Computed values

α-Al2O3(1-102) after hydroxylation, with 4.1 OH/nm² in terminal and 4.1 OH/nm² in bridging positions, surface Al atom (bonded to 5 O, and to Cl of the adsorbate; 1.6 Å below the adsorbate-free surface's top heavy atom) beside reacted SiH2Cl2 (split into ClH2Si (on O) and Cl (on Al)), adsorption density 0.82 nm⁻² by r2SCAN ΔSCF on r2SCAN+rVV10 geometries (remark: its lab check passed, but had no case like this; other products may be lower) -> core-level Al 2p3/2 binding-energy shift (relative to the substrate's own line) 0.32 eV, initial-state part of the Al 2p3/2 shift (relative to the substrate's own line) 0.26 eV, final-state (screening) part of the Al 2p3/2 shift (relative to the substrate's own line) 0.06 eV